{"formula": "monoclinic hafnium oxide", "case": "point defect Ru_Hf, net spin 3 μB at charge +1 and 2 μB at charge 0", "xc": "DD-r2SCAN", "remark": "the host also self-traps holes; such values missed their lab check", "vertical emission energy for radiative hole capture at charge state 0 [eV]": 1.40, "vertical excitation energy from the VBM to the defect level, initial charge state +1 [eV]": 3.07}
{"formula": "beta-Si3N4", "sg": "P63/m", "case": "interstitial Rh, net spin 1 μB at charge -2 and 0 μB at charge -3", "xc": "HISS", "remark": "one charge is never the lowest (negative U); the same atoms are lower as another defect; such values missed their lab check", "vertical emission energy for radiative electron capture at charge state -2 [eV]": 0.10, "vertical optical ionization energy, electron to the conduction band, initial charge state -3 [eV]": 2.59, "vertical emission energy for radiative hole capture at charge state -3 [eV]": 4.03, "vertical excitation energy from the VBM to the defect level, initial charge state -2 [eV]": 6.53}